Task: estimate the r²SCAN+rVV10 shifted to the HSE06 gap result for Tl2BaUCl8 (Pmmm).
Answer: computed absorption onset energy minus bandgap 0.11 eV, E_onset (direct absorption, α = 10/μm) 5.22 eV, direct optical absorption coefficient α at λ = 589 nm 0.00 per μm and ideal solar cell efficiency η (thickness L = 0.5 μm, direct absorption) 5.2 %

Task: estimate the r²SCAN shifted to the HSE06 gap result for trigonal copper scandium gallium oxide Cu2ScGaO4 (P-3m1, No. 164).
Answer: computed absorption onset energy minus bandgap 1.56 eV, E_onset (direct absorption, α = 10/μm) 4.14 eV, direct optical absorption coefficient α at λ = 589 nm 0.00 per μm and ideal solar cell efficiency η (thickness L = 0.5 μm, direct absorption) 0.1 %

Task: estimate the r²SCAN+rVV10 shifted to the HSE06 gap result for orthorhombic rubidium terbium silver telluride RbTb2Ag3Te5 (Cmcm, No. 63) (remark: 4f levels left out).
Answer: computed absorption onset energy minus bandgap 0.51 eV, E_onset (direct absorption, α = 10/μm) 2.48 eV, direct optical absorption coefficient α at λ = 589 nm 2.0 per μm and ideal solar cell efficiency η (thickness L = 0.5 μm, direct absorption) 16.4 %

Task: estimate the r²SCAN+rVV10 shifted to the HSE06 gap result for Tl3La2DySe6 (C2/m) (remark: 4f levels left out).
Answer: computed absorption onset energy minus bandgap 0.98 eV, E_onset (direct absorption, α = 10/μm) 3.50 eV, direct optical absorption coefficient α at λ = 589 nm 0.00 per μm and ideal solar cell efficiency η (thickness L = 0.5 μm, direct absorption) 4.3 %

Task: estimate the r²SCAN shifted to the HSE06 gap result for tetragonal Cm2ReO5 (I4/m, No. 87).
Answer: computed absorption onset energy minus bandgap 0.07 eV, E_onset (direct absorption, α = 10/μm) 3.07 eV, direct optical absorption coefficient α at λ = 589 nm 0.16 per μm and ideal solar cell efficiency η (thickness L = 0.5 μm, direct absorption) 18.6 %

Q: What does r²SCAN+U shifted to the HSE06 gap give for monoclinic niobium vanadium molybdenum oxide NbVMoO6 (C2/c, No. 15)?
A: The computed absorption onset energy minus bandgap is 0.38 eV, the E_onset (direct absorption, α = 10/μm) is 1.55 eV, the direct optical absorption coefficient α at λ = 589 nm is 19 per μm and the ideal solar cell efficiency η (thickness L = 0.5 μm, direct absorption) is 19.9 %.

Q: What does r²SCAN shifted to the HSE06 gap give for monoclinic sodium strontium iridium oxide NaSr2IrO6 (P2_1/c, No. 14)?
A: The computed absorption onset energy minus bandgap is 0.07 eV, the E_onset (direct absorption, α = 10/μm) is 1.28 eV and the ideal solar cell efficiency η (thickness L = 0.5 μm, direct absorption) is 30.5 %.

Q: What does r²SCAN+U shifted to the HSE06 gap give for orthorhombic Ga2CoTeO8 (Cmmm, No. 65)?
A: The computed absorption onset energy minus bandgap is 0.20 eV, the E_onset (direct absorption, α = 10/μm) is 2.82 eV, the direct optical absorption coefficient α at λ = 589 nm is 0.00 per μm and the ideal solar cell efficiency η (thickness L = 0.5 μm, direct absorption) is 10.4 %.

Task: estimate the r²SCAN shifted to the HSE06 gap result for tetragonal erbium protactinium vanadium oxide ErPaV2O8 (I-4, No. 82) (remark: 4f levels left out).
Answer: computed absorption onset energy minus bandgap 0.16 eV, E_onset (direct absorption, α = 10/μm) 2.43 eV, direct optical absorption coefficient α at λ = 589 nm 0.00 per μm and ideal solar cell efficiency η (thickness L = 0.5 μm, direct absorption) 13.9 %

Q: What does r²SCAN shifted to the HSE06 gap with spin–orbit coupling give for monoclinic intermetallic Cs4CdZnPb2 (C2/m, No. 12)?
A: The computed absorption onset energy minus bandgap is 0.24 eV, the E_onset (direct absorption, α = 10/μm) is 1.23 eV, the direct optical absorption coefficient α at λ = 589 nm is 52 per μm and the ideal solar cell efficiency η (thickness L = 0.5 μm, direct absorption) is 17.9 %.

Q: What does r²SCAN shifted to the HSE06 gap give for monoclinic SrAsH (P2_1/m, No. 11)?
A: The computed absorption onset energy minus bandgap is 1.02 eV, the E_onset (direct absorption, α = 10/μm) is 2.46 eV, the direct optical absorption coefficient α at λ = 589 nm is 0.27 per μm and the ideal solar cell efficiency η (thickness L = 0.5 μm, direct absorption) is 11.1 %.

Task: estimate the r²SCAN+rVV10 shifted to the HSE06 gap result for orthorhombic intermetallic CsNaPtBi2 (Cmcm, No. 63).
Answer: computed absorption onset energy minus bandgap 0.36 eV, E_onset (direct absorption, α = 10/μm) 1.21 eV, direct optical absorption coefficient α at λ = 589 nm 59 per μm and ideal solar cell efficiency η (thickness L = 0.5 μm, direct absorption) 18.0 %

Q: What does r²SCAN+rVV10 shifted to the HSE06 gap give for tetragonal K2SeI6 (I4/m, No. 87)?
A: The computed absorption onset energy minus bandgap is 0.13 eV, the E_onset (direct absorption, α = 10/μm) is 2.08 eV, the direct optical absorption coefficient α at λ = 589 nm is 11 per μm and the ideal solar cell efficiency η (thickness L = 0.5 μm, direct absorption) is 23.0 %.

Q: What does r²SCAN+rVV10 shifted to the HSE06 gap give for KBr7 (Cmcm)?
A: The computed absorption onset energy minus bandgap is 0.02 eV, the E_onset (direct absorption, α = 10/μm) is 2.76 eV, the direct optical absorption coefficient α at λ = 589 nm is 0.00 per μm and the ideal solar cell efficiency η (thickness L = 0.5 μm, direct absorption) is 17.1 %.

Q: What does r²SCAN+U shifted to the HSE06 gap give for triclinic Ni2CoMn3P6O24 (P1, No. 1)?
A: The computed absorption onset energy minus bandgap is 0.08 eV, the E_onset (direct absorption, α = 10/μm) is 2.59 eV, the direct optical absorption coefficient α at λ = 589 nm is 0.00 per μm and the ideal solar cell efficiency η (thickness L = 0.5 μm, direct absorption) is 17.8 %.

Task: estimate the r²SCAN+rVV10 shifted to the HSE06 gap result for tetragonal Cs2TeI2Br4 (I4/mmm, No. 139).
Answer: computed absorption onset energy minus bandgap 0.53 eV, E_onset (direct absorption, α = 10/μm) 2.56 eV, direct optical absorption coefficient α at λ = 589 nm 0.00 per μm and ideal solar cell efficiency η (thickness L = 0.5 μm, direct absorption) 9.8 %

Q: What does r²SCAN shifted to the HSE06 gap with spin–orbit coupling give for rhombohedral cesium lithium neptunium oxide Cs2LiNp3O12 (R-3m, No. 166)?
A: The computed absorption onset energy minus bandgap is 0.22 eV, the E_onset (direct absorption, α = 10/μm) is 3.20 eV, the direct optical absorption coefficient α at λ = 589 nm is 0.00 per μm and the ideal solar cell efficiency η (thickness L = 0.5 μm, direct absorption) is 11.3 %.

Q: What does r²SCAN shifted to the HSE06 gap give for AgBiGe2S6 (C2/c)?
A: The computed absorption onset energy minus bandgap is 0.25 eV, the E_onset (direct absorption, α = 10/μm) is 2.55 eV, the direct optical absorption coefficient α at λ = 589 nm is 0.42 per μm and the ideal solar cell efficiency η (thickness L = 0.5 μm, direct absorption) is 17.7 %.

Q: What does r²SCAN shifted to the HSE06 gap give for monoclinic strontium palladium oxide Sr2Pd3O8 (C2/m, No. 12)?
A: The computed absorption onset energy minus bandgap is 0.19 eV, the E_onset (direct absorption, α = 10/μm) is 3.18 eV, the direct optical absorption coefficient α at λ = 589 nm is 0.00 per μm and the ideal solar cell efficiency η (thickness L = 0.5 μm, direct absorption) is 7.2 %.

Task: estimate the r²SCAN+rVV10 shifted to the HSE06 gap result for NH4AgMoSe4 (P1).
Answer: computed absorption onset energy minus bandgap 0.34 eV, E_onset (direct absorption, α = 10/μm) 1.82 eV, direct optical absorption coefficient α at λ = 589 nm 35 per μm and ideal solar cell efficiency η (thickness L = 0.5 μm, direct absorption) 21.4 %

Task: estimate the r²SCAN+rVV10 shifted to the HSE06 gap result for SmPSe4 (P-1) (remark: 4f levels left out).
Answer: computed absorption onset energy minus bandgap 0.46 eV, E_onset (direct absorption, α = 10/μm) 3.06 eV, direct optical absorption coefficient α at λ = 589 nm 0.52 per μm and ideal solar cell efficiency η (thickness L = 0.5 μm, direct absorption) 14.4 %

Task: estimate the r²SCAN+rVV10 shifted to the HSE06 gap result for NbOIBr2 (C2).
Answer: computed absorption onset energy minus bandgap 0.10 eV, E_onset (direct absorption, α = 10/μm) 2.52 eV, direct optical absorption coefficient α at λ = 589 nm 1.5 per μm and ideal solar cell efficiency η (thickness L = 0.5 μm, direct absorption) 19.9 %

Q: What does r²SCAN+rVV10 shifted to the HSE06 gap give for monoclinic PbSeHBr (C2/m, No. 12)?
A: The computed absorption onset energy minus bandgap is 0.13 eV, the E_onset (direct absorption, α = 10/μm) is 3.53 eV, the direct optical absorption coefficient α at λ = 589 nm is 0.00 per μm and the ideal solar cell efficiency η (thickness L = 0.5 μm, direct absorption) is 11.0 %.

Task: estimate the r²SCAN+rVV10 shifted to the HSE06 gap result for orthorhombic Sr5Ge2P6 (Pbam, No. 55).
Answer: computed absorption onset energy minus bandgap 0.40 eV, E_onset (direct absorption, α = 10/μm) 2.39 eV, direct optical absorption coefficient α at λ = 589 nm 8.3 per μm and ideal solar cell efficiency η (thickness L = 0.5 μm, direct absorption) 16.9 %